According to r²SCAN, Ba$_{2}$Ni$_{2}$GeP [No. 36] has a magnetization M of 0.00 μB/atom.
At the r²SCAN level, the (10-12) facet of Ni$_{5}$CuGe$_{3}$ [No. 193] (no spin) shows an E$_{surf}$ of 1.45 J/m².
According to r2SCAN+rVV10, the (10-10) facet of Tl$_{2}$TiSi$_{3}$O$_{9}$ [No. 176] has an IP of 6.33 eV.
At the the study of doping limits (r2SCAN+rVV10, against HSE06's band edges) level, SrCaTeSe [P63mc] shows a lowest Fermi level attainable by p-type doping, referenced to the VBM of -0.61 eV, an n-type pinning energy below the CBM of -1.05 eV and a larger of the n-type and p-type doping limits of -0.61 eV.
At the r²SCAN level, the (11-1) facet of Pd$_{5}$B [No. 14] shows a r2SCAN E$_{ads}$(CO$_{2}$, molecular) of -0.33 eV.
At the r2SCAN+rVV10 level, Cs2AuN3 [P4/mbm] shows a mass per unit volume of 5.30 g/cm^3 and a cohesive energy (E$_{coh}$) of 3.56 eV/atom.
According to r2SCAN+U, La$_{4}$NiO$_{8}$ [No. 65] has a relative volume change on filling with lithium of 1.3 %, an average Li insertion potential vs. Li metal of 4.37 V, an E$_{hull}$ of the Li-filled phase (that phase excluded from the hull) of -37 meV per atom and an average binding energy of interstitial Li of 4.37 eV.
At the r²SCAN level, Zr$_{23}$O$_{4}$N$_{28}$ [No. 12] shows an average volume per atom of 13.8 Å^3/atom.